Task: estimate the DD-PBE0 on HSE06 geometries result for Be on Al's site next to Y on Al's site in wurtzite AlN [P63mc] (charge 0, spin 1/2, about C1 symmetry, nucleus: Al with 4 N at 1.84 to 1.94 Å, 1.94 Å from the atom with the most spin).
Answer: ²⁷Al nuclear quadrupole coupling constant (NQCC) 7.94 MHz and spin density integrated over the atom's Voronoi cell 0.000 electrons